Calculated properties

SevenNet-0+D3(BJ) (machine-learned potential) gives ZrGeSi2O8 (Cmm2) (remark: without LO-TO splitting) a highest optical phonon frequency at Γ of 879 cm-1.

LDA predicts that WSSe (P-6m2) (+2% biaxial strain parallel to (0001), zero out-of-plane strain) has a hole effective mass (harmonic mean over directions) of 0.656 m_e.